| crystal | space group | functional | remark | offset of the lowest direct gap above the band gap calculated with DD-RSH-CAM [eV] |
|---|---|---|---|---|
| CuZn2GaTe4 | I-42m | DD-RSH-CAM with spin-orbit coupling | - | 0.02 |
| silver tetrathioarsenate (Ag3AsS4) | Pmn2_1 | DD-RSH-CAM with spin-orbit coupling | - | 0.04 |
| LaBO3 | Pnma | DD-RSH-CAM with spin-orbit coupling | - | 0.00 |
| Sr2Cu2ZrSe5 | C2/m | DD-RSH-CAM with spin-orbit coupling | - | 0.25 |
| SrGaGeH | P3m1 | DD-RSH-CAM with spin-orbit coupling | - | 0.47 |
| ScInS3 | I4_1/amd | DD-RSH-CAM with spin-orbit coupling | - | 0.00 |
| β-Sr2SiO4 | P21/c | DD-RSH-CAM with spin-orbit coupling | - | 0.04 |
| Sn3GeO8 | P3221 | DD-RSH-CAM with spin-orbit coupling | - | 0.00 |
| zinc blende GeSi | - | DD-RSH-CAM with spin-orbit coupling | - | 1.50 |
| ZnAl2GeN4 | I-42m | DD-RSH-CAM with spin-orbit coupling | - | 0.00 |
| huntite-type SmAl3(BO3)4 | - | DD-RSH-CAM | 4f levels left out | 0.08 |
| ErYAl2O6 | Pmc2_1 | DD-RSH-CAM | 4f levels left out | 0.04 |
| SrZn2As2 | P-3m1 | DD-RSH-CAM with spin-orbit coupling | - | 0.05 |
| CdAlSbTe | Pmm2 | DD-RSH-CAM with spin-orbit coupling | - | 0.10 |
| defect chalcopyrite zinc gallium telluride | - | DD-RSH-CAM with spin-orbit coupling | - | 0.09 |
| tetragonal caesium azide | - | DD-RSH-CAM with spin-orbit coupling | - | 0.01 |